Simulation summary

With PBE+D3(BJ), we obtain for hexagonal BiSbS₄ (P6̄m2) (remark: doubtful: it includes the strain energy of another functional's geometry) a ΔE_f of -0.01 eV/atom.
With PET-OMat-S (machine-learned potential), we obtain for CsCl-type RuSi (Pm-3m) a ΔE_f of -0.62 eV/atom. Experiment gives RuSi (phase not stated) a formation enthalpy of -84.5 kJ/mol, or -0.438 eV/atom (298 K).
With GGA-PBE, we obtain for trigonal TiRuNbN₃ (P3m1) a ΔE_f of -0.69 eV/atom.
With PET-MAD-S 1.6 (machine-learned potential), we obtain for orthorhombic HfTiC₂ (Cmmm) a ΔE_f of -0.12 eV/atom.
With PET-MAD-S 1.6 (machine-learned potential), we obtain for tetragonal TiRu₂Ag (P4/mmm) a ΔE_f of -0.05 eV/atom.
With WC, we obtain for hexagonal SnGe (P6₃/mmc) a ΔE_f of 0.15 eV/atom.
Calculations on hexagonal ErNi₂Al₃ (P6/mmm) with GGA-PBE yield a ΔE_f of -0.66 eV/atom.
Calculations on trigonal GaAl₂AsSb₂ (P3m1) with PET-OMat-S (machine-learned potential) yield a ΔE_f of -0.22 eV/atom.
Calculations on monoclinic In₂Ag₃Ge₂ (C2/m) with r²SCAN (remark: doubtful: it includes the strain energy of another functional's geometry) yield a ΔE_f of 0.19 eV/atom.
With GGA-PBEsol, we obtain for RuCrCN (P63mc) a ΔE_f of 0.06 eV/atom.
Calculations on orthorhombic Rb₄AgInH₈ (Cmmm) with GGA-PBE yield a ΔE_f of 0.07 eV/atom.
With rev-vdW-DF2, we obtain for tetragonal MgSnS₂ (P4mm) a ΔE_f of -0.80 eV/atom.
With optB88-vdW, we obtain for trigonal Ca₄AlGa₃Si₄H₄ (P3m1) (remark: doubtful: it includes the strain energy of another functional's geometry) a ΔE_f of -0.47 eV/atom.
Calculations on trigonal Mg₆S₂Se₃Te (P3m1) with r²SCAN yield a ΔE_f of -1.43 eV/atom.
With GGA-PBE, we obtain for Ge4Si3C (P3m1) a ΔE_f of 0.33 eV/atom.
With GGA-PBEsol, we obtain for orthorhombic Te₂MoO₉ (Cmmm) a ΔE_f of -1.24 eV/atom.
Calculations on half-Heusler CaAuBi with PBE+D3 yield a ΔE_f of -0.71 eV/atom.
With SevenNet-0 (machine-learned potential), we obtain for orthorhombic Na₂PrTe₂F (Cmmm) a ΔE_f of -1.68 eV/atom.
Calculations on orthorhombic Ni₃AgMg₄ (Cmmm) with GGA-PBEsol yield a ΔE_f of -0.13 eV/atom.
Calculations on orthorhombic Cs₄GaVP₄ (I222) with GGA-PBEsol (remark: doubtful: it includes the strain energy of another functional's geometry) yield a ΔE_f of -0.47 eV/atom.
With GGA-PBE, we obtain for cubic PdCoNi₂ (F4̄3m) a ΔE_f of 0.15 eV/atom.
With SevenNet-0 (machine-learned potential), we obtain for stannite Cu₂HgSnS₄ a ΔE_f of -0.30 eV/atom.
With r²SCAN, we obtain for Ca2SiO4 (P21/c) a ΔE_f of -3.32 eV/atom. Measurements on it find a formation enthalpy of -2255.2 kJ/mol (monoclinic, 298 K).
Calculations on tetragonal Sn₃GeSe₄ (I4/mmm) with MACE-MPA-0 (machine-learned potential) yield a ΔE_f of -0.36 eV/atom.